As measured, Cu (Fm-3m) has a shear modulus of 48 GPa (fcc), a Young's modulus of 125 GPa (annealed), a C11 of 168 GPa (fcc, single crystal, 298 K), a C12 of 122.1 GPa (fcc) and a C44 of 75.4 GPa (fcc). When fcc copper is calculated with PBEsol, the density of states within about 0.4 eV of the Fermi level is 0.326 states/eV per atom, the shear modulus (Hill average) is 59.13 GPa, the Young's modulus (Hill average) is 158.5 GPa, the elastic constant C11 is 206.0 GPa, the elastic constant C12 is 145.6 GPa and the elastic constant C44 is 92.49 GPa.
We ran PBE on a neutral Sc-on-In antisite (Sc_In) (site 2 of 3) in InScN2 (Amm2) (pure-element reservoirs, 24-atom supercell) and found that its formation energy is -4.63 eV.
We ran PBE on BiBa4P (Cmcm) and found that its density is 5.304 g/cm³, its mean distance to the nearest neighbour is 3.418 Å, its lattice constant a is 7.287 Å, its lattice constant b is 18.36 Å, its lattice constant c is 7.386 Å and its mean distance from P to its 9 nearest neighbours is 3.614 Å.
When Hf substituting for Zr (site 4 of 4) in Zr2As3P (Pm) (12.5% Hf) is calculated with PBE, the density of states within about 0.4 eV of the Fermi level is 0.180 states/eV per atom.
When Ge4SSe2Te (R3m) is calculated with PBE0@PBE, the calculated widest gap near the Fermi level is 1.174 eV and the calculated gap between filled and empty levels is 1.174 eV.
When MgNaAs(001) surface (P4/nmm) (7.2 Å thick) is calculated with PBE, the mean distance to the nearest neighbour is 2.903 Å, the distance between the film's outermost nuclei is 4.993 Å and the shortest distance between two atoms is 2.727 Å.
We ran PBEsol on VTiSi2(100) surface (Immm) (3.4 Å thick) and found that its mean distance to the nearest neighbour is 2.494 Å, its distance between the film's outermost nuclei is 1.999 Å and its shortest distance between two atoms is 2.481 Å.
We ran PBEsol on a Mg substitutional on Al (Mg_Al) (next to 3 As and 1 P) in Al3Ga3P2As4 (P3m1) (x_Mg = 16.7%) and found that its lattice constant a is 3.936 Å, its lattice constant c is 19.82 Å, its mean distance from the doped site to its 4 nearest neighbours is 2.590 Å and its change in volume per atom is 1.044 %.
When AlGaB2N4(11-20) surface (P3m1) (7.2 Å thick) is calculated with PBE, the electron affinity is 2.99 eV.
We ran r²SCAN on NiW (P4/mmm) and found that its formation energy is 0.12 eV/atom.
We ran HSE06@PBE on ZnMg4S5(100) surface (C2/m) (10.6 Å thick) and found that its calculated band gap is 2.26 eV.
When Bi8Te3Se3 (C2/m) is calculated with LDA, the volume is 31.2 Å³/atom.